r²SCAN+rVV10 predicts that V₃O₆(AsO₄) in P4̄m2 has a mean Bader basin volume (V) of 6.9 Å³, a mean Bader basin volume (As) of 7.5 Å³ and a mean Bader basin volume (O) of 14.4 Å³. DFT (r2SCAN) gives MnPd₇P₂ in I4/mmm a mean Bader basin volume (Mn) of 11.3 Å³, a mean Bader basin volume (Pd) of 16.3 Å³ and a mean Bader basin volume (P) of 12.7 Å³.